1. Cd-doped Ge (Fd-3m, 6.8×10²⁰ cm⁻³, 1.56 at.% substitutional Cd), neutral dopants arranged periodically, fixed undoped r2SCAN cell, without spin-orbit interaction, E$_{c}$ evaluated at L: TASK on r2SCAN geometries (remark: the same calculation in HSE06 missed its lab check; the band edge that is followed isn't the host's outermost in this method) computed E$_{g}$(doped) − E$_{g}$(undoped), taken between host-like band edges -0.221 eV
2. heavily lead-doped Si$_{3}$Ge (P-4m2) with 12.5% germanium-site substitution (1.5×10²¹ cm⁻³), atomically ordered alloy, neutral dopants on a regular lattice, r2SCAN cell of the dopant-free crystal, SOC off: r²SCAN (remark: the same calculation in HSE06 missed its lab check) computed E$_{g}$(doped) − E$_{g}$(undoped), taken between host-like band edges -0.205 eV